With r2SCAN+rVV10//rev-vdW-DF2, we obtain for the reaction MoBr4(g) + 2 CH3CH2OH(g) → Mo(s) + 2 CH3CHO(g) + 4 HBr(g) (remark: this method missed its lab check, putting depositions too far uphill) a ZPE-uncorrected reaction energy (electronic energies only) of 3.28 eV, a reaction free energy at 200 °C with each gas at 1 bar of 0.82 eV, a reaction free energy at 300 °C with each gas at 1 bar of 0.42 eV and a reaction free energy at 400 °C with each gas at 1 bar of 0.02 eV.
Calculations on the reaction Ru(CH2CHCHCH2)(PhEt)(g) + 12 O2(g) → Ru(s) + 12 CO2(g) + 8 H2(g) (PhEt: ethylbenzene) with r2SCAN+rVV10//rev-vdW-DF2 (remark: this method missed its lab check, putting depositions too far uphill) yield a ZPE-uncorrected reaction energy (electronic energies only) of -46.33 eV, a reaction free energy at 200 °C with each gas at 1 bar of -51.16 eV, a reaction free energy at 300 °C with each gas at 1 bar of -51.93 eV and a reaction free energy at 400 °C with each gas at 1 bar of -52.74 eV.